{"compound": "monoclinic ZrBiSr₂O₆", "space_group": "P2₁/c, no. 14", "method": "r²SCAN", "C_abs/V of a small sphere in water (400–700 nm) [μm²/μm³]": 9.4, "C_abs/V of a small sphere in water (700–1350 nm) [μm²/μm³]": 1.8}
{"compound": "V3Ir5", "space_group": "Cmmm", "method": "r²SCAN", "density of states at the Fermi energy including spin-orbit interaction [per eV per atom]": 0.59, "binding energy per atom relative to free atoms (SOC included) [eV/atom]": 6.27}
{"compound": "monoclinic Au₄AgBa₈", "space_group": "C2/m, no. 12", "method": "r²SCAN", "electric field gradient V_zz at Ag [×10²¹ V/m²]": -5.15, "EFG asymmetry parameter η at the Ag site": 0.02}
{"compound": "tetragonal Ga₂Mo₂Ti", "space_group": "P4/mbm, no. 127", "method": "r²SCAN", "R(450 nm) [%]": 52, "R(550 nm) [%]": 49, "R(633 nm) [%]": 51, "R(650 nm) [%]": 51}
{"compound": "monoclinic BeRaSiO₄", "space_group": "Cm, no. 8", "method": "r²SCAN", "nearest-neighbour bond length d(Be–O) [Å]": 1.62, "nearest-neighbour bond length d(Si–O) [Å]": 1.62, "nearest-neighbour bond length d(Ra–O) [Å]": 2.81}
{"compound": "rhombohedral VCrIn₂O₆", "space_group": "R3, no. 146", "method": "r2SCAN+U", "m_e* in the ab plane [m_0]": 1.2, "electron m* (∥ c) [m_0]": 2.4}
{"compound": "orthorhombic ordered Sr₀.₅Ca₀.₅Al", "space_group": "Amm2, no. 38", "method": "r²SCAN", "R(450 nm) [%]": 45, "R(550 nm) [%]": 49, "R(633 nm) [%]": 51, "R(650 nm) [%]": 50}
{"compound": "monoclinic Zn₃Ag₂", "space_group": "C2/m, no. 12", "method": "r²SCAN", "Re(ε) at 633 nm": -14, "dielectric loss factor ε″ at 633 nm wavelength": 17}
{"compound": "LiCd3PS6", "space_group": "Cc", "method": "r²SCAN", "average Bader volume of Li [Å3]": 3.8, "average Bader volume of Cd [Å3]": 19.5, "average Bader volume of P [Å3]": 10.0, "average Bader volume of S [Å3]": 29.5}
{"compound": "triclinic VNa₆F₁₂", "space_group": "P-1, no. 2", "method": "r²SCAN", "average Bader volume of Na [Å3]": 8.5, "average Bader volume of V [Å3]": 5.7, "average Bader volume of F [Å3]": 16.2}
{"compound": "Cr2Ru", "space_group": "Fd-3m", "method": "r²SCAN", "modulus of elasticity in shear [GPa]": 128, "modulus of elasticity [GPa]": 331, "ν": 0.30, "ρ [g/cc]": 9.40, "inverse volume compressibility [GPa]": 274, "elastic anisotropy (universal index)": 0.20}
{"compound": "hexagonal AlTi₃Zr₂", "space_group": "P-62c, no. 190", "method": "r²SCAN", "elastic stiffness C11 [GPa]": 157, "elastic stiffness C12 [GPa]": 72.6, "elastic stiffness C13 [GPa]": 72.6, "elastic stiffness C33 [GPa]": 206, "elastic stiffness C44 [GPa]": 66.7}